Computed values

formula & case & functional & remark & log10 of the net rate per site in s⁻¹, ignoring competing reactions (150 °C) & log10 of the net rate per site in s⁻¹, ignoring competing reactions (250 °C) & log10 of the net rate per site in s⁻¹, ignoring competing reactions (350 °C) \\
\hline
amorphous SiO$_2$ surface with an OH density of 4.1 nm⁻² & reaction O-H* + Hf(NEtMe)4 → O-Hf(NEtMe)3* + HNEtMe (Hf(NEtMe)4 = tetrakis(ethylmethylamido)hafnium) at a full inhibitor layer of trimethoxy(propyl)silane (bound by Si(nPr)(OMe)3 + H* → SiC5H13O2* + CH4O; 2.8 per nm²), less one molecule per cell,, 1.45 nm² supercell, gas pressure 10 Pa & transition-state theory on ωB97M-V//r²SCAN+rVV10 & not checked against measurements; crowded by its periodic images; from a constrained structure, not a true saddle; one patch of a glass that a learned potential made; the slab has a lower form; with estimated vibrations & 3.8 & 1.8 & 0.3 \\
amorphous HfO$_2$ surface with an OH density of 6.7 nm⁻² & reaction O-H* + HfI4 → O-HfI3* + HI at a full inhibitor layer of trimethoxy(propyl)silane (bound by Si(nPr)(OMe)3 + H* → SiC5H13O2* + CH4O; 2.5 per nm²), less one molecule per cell,, 1.19 nm² supercell, gas pressure 10 Pa & transition-state theory on r²SCAN+rVV10 & not checked against measurements; from a constrained structure, not a true saddle; one patch of a glass that a learned potential made; the constraint may raise the top; the true top may be higher; with estimated vibrations & -0.8 & 0.3 & -0.1 \\
amorphous Si3N4 with 4.3 NH2 and 4.3 NH per nm² & reaction [C5H7O2]* + HfI4 → I* + [C5H7O2]HfI3 at a full inhibitor layer of acetylacetone (enol) (bound by Hacac + NH2* → C5H7O2* + NH3; 3.4 per nm²), 1.16 nm² cell, gas at 10 Pa & transition-state theory on r²SCAN+rVV10 & not checked against measurements; a higher saddle may lie on the way; its edge-sharing tetrahedra may be unusually reactive; one patch of a glass that a learned potential made; the slab has a lower form; with estimated vibrations & -33.7 & -26.4 & -22.6 \\
bare Ru(0001) & reaction HfCp(NMe2)3 → C11H22HfN3* + H* (by C-H scission; HfCp(NMe2)3 = (cyclopentadienyl)tris(dimethylamido)hafnium) at a full inhibitor layer of pyridine (bound by pyridine → pyridine*; 2.5 per nm²), 1.57 nm² cell, gas at 10 Pa & transition-state theory on optB88-vdW//r²SCAN+rVV10 & not checked against measurements; a product has no bond to the surface, and might desorb; an unconfirmed saddle; assumes that the H is carried off; with estimated vibrations & -6.1 & -6.3 & -6.4 \\
amorphous Al$_2$O$_3$ surface with an OH density of 7.2 nm⁻² & reaction Ru(tmm)(CO)3 → Ru(tmm)(CO)2* + CO (Ru(tmm)(CO)3 = tricarbonyl(trimethylenemethane)ruthenium) at a full inhibitor layer of acetic acid (bound by AcOH + OH* → C2H3O2* + H2O; 5.4 per nm²), less one molecule per cell,, 1.11 nm² supercell, gas pressure 10 Pa & transition-state theory on optB88-vdW//r²SCAN+rVV10 & not checked against measurements; from a constrained structure, not a true saddle; one patch of a glass that a learned potential made; the final products' energy is unknown; the reference layer relaxed to a lower form; the slab has a lower form; with estimated vibrations & -30.6 & -24.8 & -20.9 \\